DFT results

| compound | space group | functional | result |
|---|---|---|---|
| Cs2PrF5 | Pnma | r2SCAN+rVV10 | modulus of rigidity (G) 16 GPa; modulus of elasticity 42 GPa |
| Fe3Co4Ge | Im-3m | r²SCAN | V/N 11.6 Å^3/atom |
| Zn3TeS2 | Cc | the study of doping limits (r2SCAN, against HSE06's band edges) | CBM energy minus n-type Fermi-level pinning energy 0.18 eV; p-type Fermi level limit above Ev -0.32 eV |
| LaGeS3 | P2_1/c | r2SCAN+rVV10 | V/N 23.6 Å^3/atom |